We ran RPBE on Co2Ni3CuAl6 (Cm) and found that its density of states within about 0.4 eV of the Fermi energy is 0.516 states/eV per atom. When Cr2FeS4 (Fd-3m) (pressurized to 5 GPa) is calculated with vdW-DF-cx, the theoretical E_gap is 0.00 eV.